DFT results

Crystal, Space group, Case, Functional, Remark, Result
Ba5La3S8, R-3m, -, r2SCAN+SOC, -, density of states within about 0.4 eV of the Fermi level 0.346 states/eV per atom
ScTiIr, Pnma, -, r2SCAN meta-GGA, -, density of states within about 0.4 eV of the Fermi level 0.893 states/eV per atom
TaW3S5Se3, Pm, "Mo atom occupying a W lattice site (next to 2 S and 4 Se), 1/6 substitution", optB88-vdW, -, density of states within about 0.4 eV of the Fermi level 0.247 states/eV per atom
ScTi5Co6, Immm, -, r2SCAN+rVV10, -, density of states within about 0.4 eV of the Fermi level 0.533 states/eV per atom; spin polarisation near the Fermi level 61.39 %; largest spin moment on one atom 1.384 μB
Ba2Nb5O9, P4/mmm, "Cs atom occupying a Ba lattice site, 1/4 substitution", optB88-vdW, -, density of states within about 0.4 eV of the Fermi level 0.217 states/eV per atom
Zr3Ti4As4, Immm, "Ge atom occupying an As lattice site (8-fold site), x_Ge = 8.33%", BEEF-vdW, -, density of states within about 0.4 eV of the Fermi level 0.726 states/eV per atom
La4Pt3Ag, Pmm2, "Zn atom occupying an Ag lattice site, 1/4 substitution", GGA-PBEsol, -, density of states within about 0.4 eV of the Fermi level 0.790 states/eV per atom
HfZr3Al2C2, P3m1, "neutral C self-interstitial, 32-site supercell", GGA-PBEsol, -, density of states within about 0.4 eV of the Fermi level 0.415 states/eV per atom
La2Pt2Ge3, P21/m, -, r2SCAN+SOC, -, density of states within about 0.4 eV of the Fermi level 0.388 states/eV per atom
Ta5B2Si, Fmmm, "Sn atom occupying a Si lattice site, 1/4 substitution", HSE06 hybrid DFT, -, density of states within about 0.4 eV of the Fermi level 0.249 states/eV per atom
La2MnIr3, R-3m, -, optB86b-vdW, -, density of states within about 0.4 eV of the Fermi level 0.714 states/eV per atom; spin polarisation near the Fermi level -9.34 %; largest spin moment on one atom 2.883 μB
Y3ZrAs4, Cmmm, "Zn atom occupying an As lattice site (next to 4 Y and 2 Zr), 1/16 substitution", GGA-PBEsol, "doubtful: the average over energy may be far from the value at the Fermi level itself, and can even change the other way", density of states within about 0.4 eV of the Fermi level 0.283 states/eV per atom
TiRh2Sn, I4/mmm, "neutral Rh-site vacancy, 32-site supercell", r2SCAN+SOC, "doubtful: the average over energy may be far from the value at the Fermi level itself, and can even change the other way", density of states within about 0.4 eV of the Fermi level 0.430 states/eV per atom
La2Ir3PtSn4, P-4m2, "neutral Ir vacancy (5-fold site), 30-atom cell", r2SCAN meta-GGA, -, density of states within about 0.4 eV of the Fermi level 0.619 states/eV per atom
TiNi4Cu3, Fmmm, "Ta atom occupying a Ti lattice site, 1/4 substitution", DFT-LDA, -, density of states within about 0.4 eV of the Fermi level 0.609 states/eV per atom
PtNi3Si2, P4mm, "Ge atom occupying a Si lattice site (next to 5 Ni and 4 Pt), 1/8 substitution", HISS, -, density of states within about 0.4 eV of the Fermi level 0.130 states/eV per atom
Ti3WSi8, C222, "In substituting for Si (next to 9 Si, 4 Ti and 1 W), 1 in 16", SOGGA, -, density of states within about 0.4 eV of the Fermi level 0.333 states/eV per atom
Hf2GaN, R3m, "neutral Ga antisite on the Hf site (site 1 of 2), 28-site supercell", vdW-DF2, -, density of states within about 0.4 eV of the Fermi level 0.355 states/eV per atom
Ti3MoAl2, P-3m1, "neutral Al vacancy, 54-atom cell", HISS, -, density of states within about 0.4 eV of the Fermi level 0.352 states/eV per atom
tetragonal dichromium boride, -, "Ti atom occupying a Cr lattice site, 1/16 substitution", r2SCAN meta-GGA, -, density of states within about 0.4 eV of the Fermi level 0.734 states/eV per atom
Ru4NiGe5, C2/m, -, GGA-PBEsol, -, density of states within about 0.4 eV of the Fermi level 0.542 states/eV per atom
NbVMoSi, Ama2, -, GGA-PBEsol, -, density of states within about 0.4 eV of the Fermi level 0.748 states/eV per atom; shear modulus (Hill average) 119.3 GPa; Young's modulus (Hill average) 303.9 GPa; highest zone-centre vibration of the computed cell 331.9 cm⁻¹; energy of mixing from V2MoSi and Nb2MoSi in the P42/mmc structure 12.35 meV/atom; Poisson's ratio (Hill average) 0.274
Pt2S3Te, P1, -, optB88-vdW, -, density of states within about 0.4 eV of the Fermi level 0.211 states/eV per atom
VCo3, Pm-3m, "Mo substituting for V, 1 in 8", optB88-vdW, -, density of states within about 0.4 eV of the Fermi level 0.975 states/eV per atom